Calculations on the aqueous [Si(C₂H₅O₂)(OH)₃] complex (tetrahedral, singlet, ligand bound by 1 alcohol O, protonated at alcohol O; ligand, in any protonation state: ethylene glycol) with B3LYP-D4/C-PCM with no outer waters yield a bond length from Si to the ligand's alcohol O of 1.633 Å, a d_min(Si–OH) of 1.630 Å and a length of the longest silicon–hydroxide bond of 1.640 Å.